First-principles data

Crystal; Space group; Functional; Result
Ta8Pt; Fmmm, No. 69; DFT-r2SCAN; ρλ along the worst axis 13.1 ×10⁻¹⁶ Ω m²
Hf4IrAg; P4/mmm, No. 123; DFT-r2SCAN; ρλ along the worst axis 45.6 ×10⁻¹⁶ Ω m²
YSc4Hf; Amm2, No. 38; DFT-r2SCAN; "ρλ along the worst axis 43.7 ×10⁻¹⁶ Ω m²; spin polarization of the current -1 %"
La4CoSb2; I4/mmm, No. 139; r²SCAN+rVV10; ρλ along the worst axis 31.3 ×10⁻¹⁶ Ω m²
Ba2Mg5In5; Pmmm, No. 47; DFT-r2SCAN; ρλ along the worst axis 21.9 ×10⁻¹⁶ Ω m²
NaCePdSe3; P21/m; r²SCAN+rVV10; ρλ along the worst axis 604 ×10⁻¹⁶ Ω m²
Pt2Ga5; C2/c; DFT-r2SCAN; ρλ along the worst axis 33.7 ×10⁻¹⁶ Ω m²
Mg2MnNbN4; P2/m, No. 10; DFT-r2SCAN; "ρλ along the worst axis 46.2 ×10⁻¹⁶ Ω m²; spin polarization of the current 10 %"
EuBi2; I41/amd, No. 141; r²SCAN+rVV10; ρλ along the worst axis 99.1 ×10⁻¹⁶ Ω m²
ScRh2Sn2; Pmmn, No. 59; DFT-r2SCAN; ρλ along the worst axis 45.8 ×10⁻¹⁶ Ω m²
NbV2B; Cmcm, No. 63; DFT-r2SCAN; ρλ along the worst axis 23.0 ×10⁻¹⁶ Ω m²
MgPdIn; Pnma, No. 62; DFT-r2SCAN; ρλ along the worst axis 15.4 ×10⁻¹⁶ Ω m²
YScInGa; P4mm, No. 99; DFT-r2SCAN; ρλ along the worst axis 20.1 ×10⁻¹⁶ Ω m²
LaNi4As2; R-3m, No. 166; DFT-r2SCAN; ρλ along the worst axis 43.2 ×10⁻¹⁶ Ω m²
RbTaTe3; P63/mmc, No. 194; r²SCAN+rVV10; ρλ along the worst axis 79.1 ×10⁻¹⁶ Ω m²
La4Ni3Bi8; P-4m2, No. 115; r²SCAN+rVV10; ρλ along the worst axis 195 ×10⁻¹⁶ Ω m²
Sc4NiPt2; R-3m, No. 166; DFT-r2SCAN; ρλ along the worst axis 20.4 ×10⁻¹⁶ Ω m²
AgGa3; Pmm2; DFT-r2SCAN; ρλ along the worst axis 16.8 ×10⁻¹⁶ Ω m²
ErMn4Al8; I4/mmm, No. 139; DFT-r2SCAN; ρλ along the worst axis 36.7 ×10⁻¹⁶ Ω m²
YbCuW2O8; P2/c, No. 13; DFT-r2SCAN; "ρλ along the worst axis 185 ×10⁻¹⁶ Ω m²; spin polarization of the current -100 %"
VFe4Pd5; P4/mmm, No. 123; DFT-r2SCAN; ρλ along the worst axis 28.3 ×10⁻¹⁶ Ω m²
Ti3CrCo2; Cmmm; DFT-r2SCAN; "ρλ along the worst axis 12.5 ×10⁻¹⁶ Ω m²; spin polarization of the current 24 %"
Fe3Co2Ni3; Immm, No. 71; DFT-r2SCAN; "ρλ along the worst axis 8.88 ×10⁻¹⁶ Ω m²; spin polarization of the current 64 %"
Mg2Rh4InGe; P4/mmm, No. 123; DFT-r2SCAN; ρλ along the worst axis 24.8 ×10⁻¹⁶ Ω m²